Relaxed structures from a DFT study of Al(CH3)3 adsorbed on Mo(110) precovered with 2.3 acac per nm²

They can include metastable forms and reference structures, such as a clean host or a free molecule. Learned potentials proposed many of the starting structures, and made any amorphous part.

A slab (AlC23H37Mo100O8), relaxed in rev-vdW-DF2 with the first 50 atoms held:
169
Lattice="13.6343 0 0 -4.5448 12.8545 0 0 0 27.5" pbc="T T F"
Mo 0 0 6
Mo 2.727 0 6
Mo 5.454 0 6
Mo 8.181 0 6
Mo 10.907 0 6
Mo -0.909 2.571 6
Mo 1.818 2.571 6
Mo 4.545 2.571 6
Mo 7.272 2.571 6
Mo 9.998 2.571 6
Mo -1.818 5.142 6
Mo 0.909 5.142 6
Mo 3.636 5.142 6
Mo 6.363 5.142 6
Mo 9.089 5.142 6
Mo -2.727 7.713 6
Mo 0 7.713 6
Mo 2.727 7.713 6
Mo 5.454 7.713 6
Mo 8.181 7.713 6
Mo -3.636 10.284 6
Mo -0.909 10.284 6
Mo 1.818 10.284 6
Mo 4.545 10.284 6
Mo 7.272 10.284 6
Mo 0.909 1.286 8.226
Mo 3.636 1.286 8.226
Mo 6.363 1.286 8.226
Mo 9.089 1.286 8.226
Mo 11.816 1.286 8.226
Mo 0 3.856 8.226
Mo 2.727 3.856 8.226
Mo 5.454 3.856 8.226
Mo 8.181 3.856 8.226
Mo 10.907 3.856 8.226
Mo -0.909 6.427 8.226
Mo 1.818 6.427 8.226
Mo 4.545 6.427 8.226
Mo 7.272 6.427 8.226
Mo 9.999 6.427 8.226
Mo -1.818 8.998 8.226
Mo 0.909 8.998 8.226
Mo 3.636 8.998 8.226
Mo 6.363 8.998 8.226
Mo 9.089 8.998 8.226
Mo -2.727 11.569 8.226
Mo 0 11.569 8.226
Mo 2.727 11.569 8.226
Mo 5.454 11.569 8.226
Mo 8.181 11.569 8.226
Mo 5.46 0.008 10.45
Mo 13.623 0.016 10.407
Mo 4.553 2.575 10.41
Mo 9.976 2.561 10.415
Mo 9.095 5.141 10.389
Mo 4.544 10.267 10.393
Mo 9.986 10.29 10.421
Mo 3.637 12.846 10.444
Mo 1.821 2.575 10.465
Mo 7.264 2.569 10.496
Mo 12.709 2.575 10.461
Mo 0.912 5.127 10.462
Mo 6.368 5.138 10.49
Mo -1.813 5.152 10.48
Mo 3.645 5.179 10.452
Mo -2.715 7.719 10.477
Mo 0.023 7.71 10.463
Mo 2.717 7.718 10.46
Mo 5.472 7.718 10.463
Mo 8.198 7.721 10.46
Mo -0.891 10.273 10.462
Mo 1.809 10.3 10.452
Mo 7.267 10.274 10.509
Mo -1.812 12.839 10.457
Mo 6.381 12.851 10.486
Mo 3.664 9.034 12.537
Mo 0.888 1.23 12.606
Mo 3.668 1.218 12.632
Mo 6.462 1.298 12.649
Mo 9.103 1.269 12.604
Mo 11.748 1.259 12.631
Mo 2.719 3.733 12.597
Mo 5.346 3.797 12.608
Mo 10.887 3.85 12.645
Mo 0.011 3.902 12.649
Mo 7.258 6.334 12.641
Mo -0.812 6.368 12.648
Mo 4.523 6.412 12.645
Mo -1.933 8.944 12.567
Mo -2.765 11.526 12.578
Mo 2.706 11.595 12.59
Mo 8.246 3.838 12.677
Mo 9.934 6.4 12.683
Mo 1.859 6.461 12.698
Mo 0.921 9.02 12.723
Mo 6.316 9.043 12.689
Mo 9.023 8.989 12.655
Mo -0.008 11.543 12.673
Mo 5.357 11.538 12.665
Mo 8.31 11.618 12.717
O 1.364 2.869 14.075
O -2.008 7.324 14.06
O 6.154 2.747 14.249
O 12.041 0.029 14.303
O -0.526 5.038 14.343
O 4.937 5.178 14.275
O 7.818 8.896 14.318
O -1.384 11.459 14.288
C 2.469 0.866 14.433
C 2.632 2.328 14.528
H -0.389 9.48 14.517
C 7.34 4.884 14.599
H 1.937 5.34 14.594
C 6.164 5.784 14.6
C 7.863 10.312 14.563
C 6.426 10.784 14.576
C 6.269 12.241 14.621
C -0.961 12.768 14.586
H 1.458 0.481 14.745
C 7.331 3.399 14.673
C 11.934 4.353 14.66
C 10.709 5.16 14.668
C 10.603 6.625 14.74
Al 2.38 8.252 14.873
C 0.455 9.024 15.082
H 8.131 5.289 15.237
C 2.088 6.263 15.203
H 9.926 4.696 15.273
H 5.766 10.227 15.262
H 9.916 1.09 15.579
H -0.702 2.664 15.586
H 5.229 7.428 15.619
H -0.004 8.168 15.602
H 0.758 12.023 15.635
H 9.73 10.38 15.688
C 10.092 0.024 15.775
H 5.07 0.914 15.805
C 3.147 2.961 15.796
C 12.13 3.383 15.805
H 3.079 4.052 15.761
H 3.014 6.055 15.762
C 6.043 6.71 15.786
H 9.93 8.354 15.817
H 0.709 9.81 15.81
C 8.666 10.633 15.812
C -0.003 12.81 15.754
H 7.866 1.686 15.855
H 4.205 2.711 15.936
C 7.846 2.78 15.95
H 1.218 6.248 15.88
H 6.967 7.284 15.934
H 4.578 12.388 15.946
H 11.209 2.82 16
C 10.132 7.293 15.993
H 8.604 11.707 16.035
H 8.854 3.131 16.209
H 9.208 6.826 16.363
C 3.282 9.117 16.43
H 3.087 10.202 16.372
H 4.367 8.982 16.527
H 2.568 2.596 16.664
H -1.231 3.942 16.721
H 5.82 6.131 16.702
H 8.261 10.07 16.675
H -0.54 12.639 16.706
H 6.155 12.791 16.696
H 7.169 3.04 16.786
H 10.9 7.202 16.783
H 2.819 8.746 17.362

A slab (AlC23H37Mo100O8), relaxed in rev-vdW-DF2 with the first 50 atoms held:
169
Lattice="13.6343 0 0 -4.5448 12.8545 0 0 0 27.5" pbc="T T F"
Mo 0 0 6
Mo 2.727 0 6
Mo 5.454 0 6
Mo 8.181 0 6
Mo 10.907 0 6
Mo -0.909 2.571 6
Mo 1.818 2.571 6
Mo 4.545 2.571 6
Mo 7.272 2.571 6
Mo 9.998 2.571 6
Mo -1.818 5.142 6
Mo 0.909 5.142 6
Mo 3.636 5.142 6
Mo 6.363 5.142 6
Mo 9.089 5.142 6
Mo -2.727 7.713 6
Mo 0 7.713 6
Mo 2.727 7.713 6
Mo 5.454 7.713 6
Mo 8.181 7.713 6
Mo -3.636 10.284 6
Mo -0.909 10.284 6
Mo 1.818 10.284 6
Mo 4.545 10.284 6
Mo 7.272 10.284 6
Mo 0.909 1.286 8.226
Mo 3.636 1.286 8.226
Mo 6.363 1.286 8.226
Mo 9.089 1.286 8.226
Mo 11.816 1.286 8.226
Mo 0 3.856 8.226
Mo 2.727 3.856 8.226
Mo 5.454 3.856 8.226
Mo 8.181 3.856 8.226
Mo 10.907 3.856 8.226
Mo -0.909 6.427 8.226
Mo 1.818 6.427 8.226
Mo 4.545 6.427 8.226
Mo 7.272 6.427 8.226
Mo 9.999 6.427 8.226
Mo -1.818 8.998 8.226
Mo 0.909 8.998 8.226
Mo 3.636 8.998 8.226
Mo 6.363 8.998 8.226
Mo 9.089 8.998 8.226
Mo -2.727 11.569 8.226
Mo 0 11.569 8.226
Mo 2.727 11.569 8.226
Mo 5.454 11.569 8.226
Mo 8.181 11.569 8.226
Mo 7.288 2.594 10.422
Mo 9.991 2.578 10.421
Mo 3.617 5.131 10.439
Mo 0.93 5.159 10.428
Mo 0.043 7.695 10.428
Mo 8.181 7.731 10.414
Mo -0.908 10.259 10.448
Mo 1.813 10.27 10.42
Mo 7.28 10.283 10.416
Mo 2.728 0.015 10.451
Mo 1.816 2.566 10.46
Mo 4.55 2.562 10.461
Mo 12.704 2.575 10.527
Mo -1.809 5.132 10.497
Mo 6.345 5.147 10.485
Mo 9.091 5.177 10.475
Mo -2.704 7.717 10.458
Mo 2.735 7.719 10.482
Mo 5.474 7.706 10.47
Mo 4.557 10.286 10.453
Mo 9.982 10.281 10.455
Mo -4.535 12.848 10.49
Mo 0.894 12.85 10.465
Mo 3.625 12.852 10.46
Mo 6.363 12.852 10.457
Mo -1.738 8.953 12.547
Mo 6.319 1.258 12.632
Mo 9.022 1.258 12.604
Mo 2.721 3.803 12.569
Mo 8.104 3.792 12.611
Mo 5.398 3.872 12.604
Mo 4.518 6.364 12.632
Mo 3.598 9.046 12.596
Mo 6.37 8.973 12.639
Mo 9.093 9.003 12.611
Mo -2.74 11.479 12.629
Mo 0.009 11.552 12.563
Mo 5.497 11.555 12.595
Mo 0.948 1.171 12.67
Mo 3.547 1.211 12.716
Mo 11.791 1.398 12.677
Mo 10.744 3.781 12.681
Mo 0.102 3.876 12.7
Mo -0.92 6.374 12.654
Mo 1.828 6.423 12.691
Mo 9.986 6.429 12.652
Mo 7.353 6.483 12.715
Mo 0.904 8.997 12.694
Mo 2.696 11.488 12.658
Mo 7.986 11.537 12.746
O 4.937 8.104 14.033
O -3.072 9.72 14.024
O 13.116 0.425 14.092
O 4.208 12.532 14.068
O 11.615 2.825 14.336
O 6.801 3.885 14.286
O 10.405 5.219 14.272
O -0.425 12.813 14.322
C 6.492 0.059 14.47
C 7.825 0.686 14.531
C 6.051 6.122 14.456
C 5.221 0.778 14.625
C -0.823 4.968 14.594
C -2.019 5.841 14.618
C 6.187 7.584 14.553
C -0.81 3.476 14.671
C 7.16 5.194 14.659
H 5.017 5.703 14.68
C -3.335 11.008 14.678
H 1.931 11.816 14.739
H 2.042 5.453 14.771
H -0.744 9.108 14.837
Al 2.244 8.328 14.939
C 8.843 11.046 14.87
C 8.066 12.226 14.864
C 0.322 9.214 15.086
H -0.034 5.381 15.224
C 2.209 6.354 15.412
H 10.89 0.501 15.473
H 0.482 10.233 15.464
H 8.417 10.226 15.464
H 9.307 1.901 15.56
C 8.332 1.424 15.746
H 3.916 2.113 15.679
H 10.674 7.497 15.653
H 6.421 9.367 15.731
H -1.431 11.191 15.729
C 4.925 1.688 15.795
H 0.103 1.846 15.785
C -2.196 6.724 15.834
C 6.621 8.289 15.816
H 5.633 2.523 15.851
C -0.139 2.908 15.903
H 8.805 4.486 15.855
C 7.978 5.202 15.926
H 3.196 6.182 15.873
C -2.508 11.235 15.918
C 7.015 12.582 15.863
H 7.627 2.218 16.015
H 7.697 8.149 15.986
H 0.391 8.547 15.978
H 3.793 10.157 15.989
H 0.794 3.45 16.11
H 8.412 6.187 16.126
H -1.258 7.227 16.098
H 6.419 11.696 16.125
H 1.449 6.281 16.214
H -2.73 12.243 16.301
C 3.187 9.326 16.384
H 8.428 0.726 16.599
H 4.959 1.117 16.741
H 11.121 6.109 16.696
H 6.073 7.905 16.695
H -2.775 10.501 16.703
H 12.032 0.109 16.788
H -0.81 3.019 16.778
H 7.331 4.922 16.78
H 3.862 8.664 16.951
H 2.467 9.755 17.103

A slab (AlC23H37Mo100O8), relaxed in rev-vdW-DF2 with the first 50 atoms held:
169
Lattice="13.6343 0 0 -4.5448 12.8545 0 0 0 27.5" pbc="T T F"
Mo 0 0 6
Mo 2.727 0 6
Mo 5.454 0 6
Mo 8.181 0 6
Mo 10.907 0 6
Mo -0.909 2.571 6
Mo 1.818 2.571 6
Mo 4.545 2.571 6
Mo 7.272 2.571 6
Mo 9.998 2.571 6
Mo -1.818 5.142 6
Mo 0.909 5.142 6
Mo 3.636 5.142 6
Mo 6.363 5.142 6
Mo 9.089 5.142 6
Mo -2.727 7.713 6
Mo 0 7.713 6
Mo 2.727 7.713 6
Mo 5.454 7.713 6
Mo 8.181 7.713 6
Mo -3.636 10.284 6
Mo -0.909 10.284 6
Mo 1.818 10.284 6
Mo 4.545 10.284 6
Mo 7.272 10.284 6
Mo 0.909 1.286 8.226
Mo 3.636 1.286 8.226
Mo 6.363 1.286 8.226
Mo 9.089 1.286 8.226
Mo 11.816 1.286 8.226
Mo 0 3.856 8.226
Mo 2.727 3.856 8.226
Mo 5.454 3.856 8.226
Mo 8.181 3.856 8.226
Mo 10.907 3.856 8.226
Mo -0.909 6.427 8.226
Mo 1.818 6.427 8.226
Mo 4.545 6.427 8.226
Mo 7.272 6.427 8.226
Mo 9.999 6.427 8.226
Mo -1.818 8.998 8.226
Mo 0.909 8.998 8.226
Mo 3.636 8.998 8.226
Mo 6.363 8.998 8.226
Mo 9.089 8.998 8.226
Mo -2.727 11.569 8.226
Mo 0 11.569 8.226
Mo 2.727 11.569 8.226
Mo 5.454 11.569 8.226
Mo 8.181 11.569 8.226
Mo -0.002 0.019 10.39
Mo 7.276 2.579 10.404
Mo 10.012 2.593 10.444
Mo 0.923 5.135 10.401
Mo -2.733 7.745 10.427
Mo -0.001 7.709 10.447
Mo 8.175 7.726 10.415
Mo 6.343 12.845 10.437
Mo 2.715 0.01 10.467
Mo 8.165 0.01 10.46
Mo 1.824 2.576 10.487
Mo 4.539 2.556 10.456
Mo 12.703 2.58 10.483
Mo -1.81 5.157 10.471
Mo 3.649 5.159 10.456
Mo 6.332 5.162 10.462
Mo 9.101 5.164 10.464
Mo 2.732 7.714 10.481
Mo 5.445 7.716 10.5
Mo 1.822 10.244 10.459
Mo -0.92 10.285 10.473
Mo 4.538 10.283 10.459
Mo 7.272 10.263 10.466
Mo 9.976 10.296 10.485
Mo 0.906 12.844 10.469
Mo 8.107 3.801 12.513
Mo 1.783 6.413 12.542
Mo 0.862 1.243 12.647
Mo 8.999 1.249 12.597
Mo 11.81 1.273 12.596
Mo 2.638 3.828 12.626
Mo 5.429 3.86 12.581
Mo 9.961 6.417 12.618
Mo -0.917 6.473 12.56
Mo -1.835 8.939 12.57
Mo 0.023 11.537 12.566
Mo 2.671 11.529 12.627
Mo 5.471 11.573 12.563
Mo 8.11 11.689 12.635
Mo 3.668 1.192 12.707
Mo 6.338 1.333 12.689
Mo -0.054 3.934 12.711
Mo 4.481 6.33 12.743
Mo 7.272 6.434 12.656
Mo 9.072 8.935 12.684
Mo 0.872 8.985 12.732
Mo 3.67 8.976 12.738
Mo 6.38 9.107 12.663
Mo -2.871 11.555 12.697
Mo 10.813 3.796 12.777
O 2.286 2.218 14.034
O 4.187 12.481 14.065
O -3.111 9.423 14.189
O 9.958 5.173 14.299
O 7.755 9.433 14.316
O -0.417 12.752 14.338
O 11.334 2.476 14.358
O 5.135 5.044 14.36
C 7.548 5.183 14.443
H -0.121 9.697 14.447
C 6.489 0.031 14.47
C 7.825 0.65 14.545
C 0.061 2.605 14.46
C 1.39 3.243 14.538
H 7.598 4.057 14.604
C 8.817 5.913 14.624
H 4.568 9.871 14.561
C 5.213 0.72 14.668
H 0.052 1.515 14.75
C 12.425 3.311 14.681
C 6.253 5.832 14.685
C -3.113 10.733 14.736
C 7.869 10.792 14.684
C 9.207 11.365 14.748
H 1.917 11.773 14.684
Al 2.302 7.924 14.902
C 0.577 9.083 15.097
C 3.808 9.329 15.175
H 9.213 12.298 15.32
H 5.871 10.986 15.542
H 9.385 1.727 15.595
H 2.963 4.258 15.618
H -0.091 8.394 15.636
H 10.139 7.218 15.691
H 3.259 10.131 15.697
C 8.37 1.34 15.774
H 3.922 1.974 15.833
C 1.936 3.893 15.778
C 9.113 6.835 15.789
H 8.444 7.7 15.819
H 0.973 9.835 15.803
H -1.236 10.611 15.828
C 6.917 11.219 15.779
C 4.948 1.591 15.872
H 5.626 2.454 15.911
C 5.989 6.662 15.921
H 6.458 7.652 15.882
H 4.415 8.781 15.909
H 6.986 12.304 15.943
C -1.429 4.098 15.952
H 11.184 4.494 15.984
H -0.736 4.947 16.02
H 4.906 6.796 16.015
C -2.277 10.913 15.975
H 7.729 2.185 16.056
H 1.321 4.753 16.053
H -2.276 11.973 16.266
H 8.403 0.632 16.623
H 1.936 3.177 16.622
H 9.031 6.279 16.742
C 2.236 7.078 16.71
H 7.177 10.703 16.723
H 5.068 1.004 16.801
H 12.365 3.445 16.83
H 6.346 6.141 16.828
H -2.701 10.321 16.808
H 2.985 6.299 16.91
H 1.243 6.659 16.936
H 2.409 7.898 17.43

A slab (AlC23H37Mo100O8), relaxed in rev-vdW-DF2 with the first 50 atoms held:
169
Lattice="13.6343 0 0 -4.5448 12.8545 0 0 0 27.5" pbc="T T F"
Mo 0 0 6
Mo 2.727 0 6
Mo 5.454 0 6
Mo 8.181 0 6
Mo 10.907 0 6
Mo -0.909 2.571 6
Mo 1.818 2.571 6
Mo 4.545 2.571 6
Mo 7.272 2.571 6
Mo 9.998 2.571 6
Mo -1.818 5.142 6
Mo 0.909 5.142 6
Mo 3.636 5.142 6
Mo 6.363 5.142 6
Mo 9.089 5.142 6
Mo -2.727 7.713 6
Mo 0 7.713 6
Mo 2.727 7.713 6
Mo 5.454 7.713 6
Mo 8.181 7.713 6
Mo -3.636 10.284 6
Mo -0.909 10.284 6
Mo 1.818 10.284 6
Mo 4.545 10.284 6
Mo 7.272 10.284 6
Mo 0.909 1.286 8.226
Mo 3.636 1.286 8.226
Mo 6.363 1.286 8.226
Mo 9.089 1.286 8.226
Mo 11.816 1.286 8.226
Mo 0 3.856 8.226
Mo 2.727 3.856 8.226
Mo 5.454 3.856 8.226
Mo 8.181 3.856 8.226
Mo 10.907 3.856 8.226
Mo -0.909 6.427 8.226
Mo 1.818 6.427 8.226
Mo 4.545 6.427 8.226
Mo 7.272 6.427 8.226
Mo 9.999 6.427 8.226
Mo -1.818 8.998 8.226
Mo 0.909 8.998 8.226
Mo 3.636 8.998 8.226
Mo 6.363 8.998 8.226
Mo 9.089 8.998 8.226
Mo -2.727 11.569 8.226
Mo 0 11.569 8.226
Mo 2.727 11.569 8.226
Mo 5.454 11.569 8.226
Mo 8.181 11.569 8.226
Mo 0.005 0.019 10.375
Mo 7.282 2.572 10.4
Mo 0.92 5.157 10.422
Mo 11.808 5.16 10.441
Mo -2.729 7.745 10.431
Mo 8.178 7.716 10.419
Mo 6.344 12.839 10.441
Mo 2.721 0.026 10.464
Mo 8.166 0.007 10.467
Mo 1.834 2.594 10.475
Mo 4.549 2.559 10.469
Mo 10.016 2.584 10.47
Mo 12.726 2.556 10.454
Mo 6.341 5.149 10.468
Mo 9.094 5.147 10.476
Mo 3.63 5.171 10.452
Mo -0.005 7.714 10.473
Mo 2.728 7.721 10.491
Mo 5.447 7.726 10.471
Mo -0.924 10.293 10.463
Mo 1.813 10.252 10.456
Mo 4.531 10.285 10.454
Mo 7.276 10.267 10.461
Mo 9.985 10.292 10.486
Mo 0.901 12.848 10.482
Mo 9.002 1.238 12.6
Mo 11.89 1.271 12.64
Mo 2.65 3.828 12.599
Mo 5.444 3.847 12.567
Mo 8.12 3.799 12.617
Mo -0.098 3.965 12.6
Mo 7.215 6.447 12.65
Mo 9.93 6.359 12.608
Mo -0.963 6.459 12.555
Mo -1.897 8.923 12.649
Mo 9.045 8.898 12.636
Mo 6.37 9.112 12.641
Mo 2.661 11.528 12.638
Mo 0.012 11.558 12.584
Mo 5.487 11.571 12.581
Mo 8.137 11.678 12.63
Mo 3.633 1.183 12.73
Mo 0.893 1.26 12.667
Mo 6.346 1.339 12.705
Mo 10.924 3.731 12.717
Mo 1.79 6.391 12.667
Mo 4.518 6.379 12.704
Mo 0.836 9.019 12.667
Mo 3.694 8.992 12.686
Mo -2.84 11.522 12.654
O 2.3 2.307 14.034
O 9.573 4.843 14.058
O 4.179 12.449 14.071
O 4.943 5.071 14.326
O -3.187 9.058 14.297
O 7.745 9.353 14.292
O 11.538 2.455 14.426
C 7.322 5.178 14.424
O -0.411 12.777 14.38
C 6.495 0.041 14.5
C 8.636 5.833 14.532
H -0.181 9.611 14.497
C 7.843 0.637 14.554
H 1.921 5.399 14.636
C 6.052 5.877 14.636
C 7.928 10.706 14.63
C 9.321 11.213 14.583
C 5.226 0.747 14.685
C 0.992 1.997 14.686
C 0.238 3.267 14.725
H 7.318 4.069 14.668
H 4.613 9.607 14.707
C -3.068 10.414 14.669
H 1.904 11.785 14.711
C -1.188 3.409 14.819
Al 2.236 8.116 14.804
C 0.523 9.088 15.211
H -4.233 12.129 15.169
H 0.732 4.04 15.335
C 2.069 6.217 15.397
C 3.749 9.323 15.362
H 9.455 1.664 15.574
H 10.167 6.884 15.63
H 6.012 10.954 15.63
H 4.033 2.217 15.722
H -0.114 8.351 15.724
H 3.308 10.275 15.695
C 8.426 1.323 15.77
H 10.857 4.492 15.822
C 9.116 6.582 15.751
C 7.078 11.163 15.794
H 1.919 0.484 15.943
C 4.971 1.664 15.857
C 11.931 4.314 15.915
H -1.174 5.279 15.914
H 2.969 5.882 15.934
C 5.848 6.7 15.884
H 8.538 7.505 15.879
H 6.443 7.622 15.872
H 0.788 9.902 15.909
H 7.189 12.246 15.946
C 1.225 1.331 16.017
H 7.829 2.201 16.047
H 5.777 2.401 15.968
H 4.792 6.974 15.964
C -2.305 10.594 15.97
H -1.659 11.483 15.951
H 1.188 6.139 16.056
H 4.238 8.842 16.223
H -1.672 9.721 16.151
H 0.265 0.979 16.428
H 8.441 0.626 16.629
H 1.643 2.061 16.737
H 9.018 5.961 16.661
H 7.393 10.641 16.719
H 4.905 1.075 16.792
H 6.118 6.113 16.781
H -3.009 10.685 16.816
H 12.123 3.823 16.887

A slab (AlC23H37Mo100O8), relaxed in rev-vdW-DF2 with the first 50 atoms held:
169
Lattice="13.6343 0 0 -4.5448 12.8545 0 0 0 27.5" pbc="T T F"
Mo 0 0 6
Mo 2.727 0 6
Mo 5.454 0 6
Mo 8.181 0 6
Mo 10.907 0 6
Mo -0.909 2.571 6
Mo 1.818 2.571 6
Mo 4.545 2.571 6
Mo 7.272 2.571 6
Mo 9.998 2.571 6
Mo -1.818 5.142 6
Mo 0.909 5.142 6
Mo 3.636 5.142 6
Mo 6.363 5.142 6
Mo 9.089 5.142 6
Mo -2.727 7.713 6
Mo 0 7.713 6
Mo 2.727 7.713 6
Mo 5.454 7.713 6
Mo 8.181 7.713 6
Mo -3.636 10.284 6
Mo -0.909 10.284 6
Mo 1.818 10.284 6
Mo 4.545 10.284 6
Mo 7.272 10.284 6
Mo 0.909 1.286 8.226
Mo 3.636 1.286 8.226
Mo 6.363 1.286 8.226
Mo 9.089 1.286 8.226
Mo 11.816 1.286 8.226
Mo 0 3.856 8.226
Mo 2.727 3.856 8.226
Mo 5.454 3.856 8.226
Mo 8.181 3.856 8.226
Mo 10.907 3.856 8.226
Mo -0.909 6.427 8.226
Mo 1.818 6.427 8.226
Mo 4.545 6.427 8.226
Mo 7.272 6.427 8.226
Mo 9.999 6.427 8.226
Mo -1.818 8.998 8.226
Mo 0.909 8.998 8.226
Mo 3.636 8.998 8.226
Mo 6.363 8.998 8.226
Mo 9.089 8.998 8.226
Mo -2.727 11.569 8.226
Mo 0 11.569 8.226
Mo 2.727 11.569 8.226
Mo 5.454 11.569 8.226
Mo 8.181 11.569 8.226
Mo 0.028 -0.001 10.445
Mo 5.481 0.028 10.424
Mo 8.194 0.01 10.41
Mo 9.088 5.139 10.444
Mo -1.809 5.155 10.412
Mo 0.918 5.153 10.441
Mo 6.37 5.154 10.406
Mo -0.013 7.715 10.436
Mo 5.455 7.685 10.409
Mo 10.894 7.712 10.423
Mo -3.605 10.314 10.428
Mo 2.765 0.004 10.459
Mo 10.018 2.549 10.492
Mo 1.801 2.556 10.468
Mo 4.515 2.583 10.499
Mo 7.281 2.576 10.455
Mo 12.715 2.561 10.496
Mo 3.627 5.119 10.504
Mo 2.728 7.707 10.478
Mo 8.155 7.726 10.48
Mo -0.903 10.29 10.484
Mo 1.799 10.297 10.469
Mo 4.537 10.284 10.462
Mo 7.268 10.271 10.478
Mo 6.357 12.838 10.457
Mo 6.422 1.285 12.538
Mo -0.918 6.443 12.545
Mo 0.899 1.178 12.613
Mo 8.133 3.913 12.578
Mo 1.721 6.389 12.636
Mo 10.031 6.396 12.572
Mo 3.642 8.937 12.562
Mo -1.834 8.976 12.622
Mo 9.133 8.982 12.6
Mo 5.388 11.536 12.608
Mo 8.163 11.489 12.644
Mo -2.738 11.574 12.646
Mo 2.732 11.568 12.641
Mo 11.842 1.179 12.682
Mo 9.101 1.3 12.659
Mo 3.689 1.37 12.664
Mo -0.056 3.844 12.656
Mo 2.62 3.829 12.703
Mo 5.575 3.89 12.681
Mo 10.866 3.967 12.69
Mo 4.537 6.376 12.662
Mo 7.316 6.452 12.656
Mo 0.86 8.948 12.666
Mo 6.193 8.925 12.697
Mo 0.047 11.672 12.701
O 2.384 9.904 14.046
O 10.525 1.772 14.222
O -0.354 1.519 14.269
O 3.571 2.806 14.303
O 2.457 5.327 14.28
O 7.15 7.881 14.279
O -2.222 10.339 14.317
O 5.988 10.403 14.268
C 0.15 10.357 14.476
C 8.353 8.535 14.631
C 1.505 10.934 14.559
C 7.24 10.944 14.646
C -1.091 11.113 14.635
C -0.262 2.874 14.676
C 10.729 3.086 14.703
C 4.765 3.447 14.7
C 3.702 5.866 14.681
H 0.079 9.244 14.709
C 8.356 9.996 14.679
C 12.096 3.583 14.763
C 4.785 4.899 14.793
H 9.232 10.377 15.215
H -1.469 4.514 15.336
H 5.758 1.642 15.351
H 8.716 3.307 15.432
H 5.647 5.275 15.352
H 9.302 6.739 15.36
H 2.827 7.657 15.512
H 1.657 2.581 15.623
H -2.307 12.574 15.627
H 6.328 12.641 15.618
C 5.531 2.653 15.73
C 9.146 7.786 15.675
H 3.106 11.899 15.651
C 0.699 3.081 15.822
C 9.75 3.472 15.78
C 3.576 6.898 15.779
H 10.127 8.255 15.832
C 2.075 11.55 15.816
C 7.128 11.909 15.8
C -1.355 12.043 15.794
H 4.539 7.407 15.938
H 8.067 12.469 15.918
H -0.57 12.803 15.895
H 6.481 3.142 15.982
H 0.909 4.152 15.959
H 9.859 4.532 16.048
H 1.473 12.408 16.139
H 8.598 7.777 16.637
H 2.083 10.802 16.631
H 4.929 2.552 16.654
H 9.917 2.86 16.686
H 3.271 6.417 16.727
H 6.914 11.365 16.739
H -1.425 11.476 16.741
H 0.264 2.688 16.759
H -3.798 10.852 17.45
H 2.596 1.508 17.704
H 12.007 1.29 17.761
C 9.629 11.158 18.489
Al 0.559 0.266 18.65
C 2.284 1.212 18.721
C 12.494 1.257 18.751
H 8.661 10.712 18.765
H 3.094 0.59 19.133
H 12.615 2.297 19.089
H -3.225 10.688 19.11
H 2.23 2.141 19.312
H 11.778 0.761 19.426
